According to DFT-HSE06, In3Al3P4As2 (space group P3m1) has a computed E_gap of 1.74 eV.

At the MACE-MPA-0 (machine-learned potential) level, Zn₄O₃S (space group #121) shows a ΔHf of -1.32 eV atom⁻¹.

At the rev-vdW-DF2 level, PbF₄ (lead(IV) fluoride) (space group #15) (remark: doubtful) shows a reciprocal of the direction-averaged inverse hole effective mass of 1.063 m0.

According to PBEsol+U, MgMnMo2O8 (space group P2) (+1% biaxial strain in the (010) plane) has a net magnetization of 0.42 μB per atom.

According to DFT-HSE06, SrMoS₃ (space group #221) has a ΔHf of -0.97 eV atom⁻¹.

According to revM06, MgAg₂GeSe₄ (space group #121) has a computed minimum direct energy gap of 2.724 eV.

According to DFT (LDA), Hf4ZrSe8Te2 (space group P3m1) (at 8 GPa) has a computed E_gap of 0.00 eV.

At the r²SCAN+D3(BJ) level, C₇H₄Br₂O (space group #11) shows a reciprocal of the direction-averaged inverse hole effective mass of 1.271 m0.

According to LDA (VWN), FeB-type MnB (space group Pnma) (+1.5% biaxial strain in the (010) plane) has a D(E) averaged from about 0.2 eV below to about 0.2 eV above EF of 0.680 states/eV per atom, a spin polarization near the Fermi level of 40.16 % and a largest single-site spin moment (m_max) of 1.860 μ_B.

At the DFT-HSE06 level, CsSrCaO₆Br (space group #146) (keeping the CsSrCaO₆I lattice) shows a nearest-neighbor distance averaged over all atoms of 2.016 Å and a mean distance d_avg of the 6 nearest atoms from the Br site of 1.800 Å.

At the BEEF-vdW level, Fe4CoNi3 (space group P4/mmm) shows a net magnetization of 1.71 μB per atom.

According to PET-OMAD-S (machine-learned potential), AgSn₂InTe₄ (space group #10) has a volume per atom of 28.3 Å³ per atom.

According to SCAN, Li2BaGeS3Se (space group Cm) (remark: doubtful: it includes the strain energy of another functional's geometry) has a ΔHf of -1.43 eV atom⁻¹.

At the DFT-PBEsol level, ordered MgGa₀.₅Al₁.₅O₄ (space group #160) (biaxial ε∥ = +2.4%, (101̄0) plane) shows a volume per atom of 9.9 Å³ per atom.

According to DFT-r2SCAN, Sr₆In₂O (space group #225) (+1% [111] uniaxial strain, lateral dimensions fixed) has a nearest-neighbor distance averaged over all atoms of 2.846 Å, a d_min(Sr–first shell) of 2.580 Å and a longest Sr–neighbour distance in the first coordination sphere of 2.580 Å.

At the DFT (LDA) level, ScPt5Sb (space group P4/mmm) shows a computed E_gap of 0.00 eV.